Computed values

rev-vdW-DF2 gives the reaction CH3NC(CH3)(O)NCH3* → CH3NC(CH3)O* + CH3N* on Ru(10-11) (remark: this method missed its lab check) a forward activation barrier from the adsorbed reactant of 0.52 eV.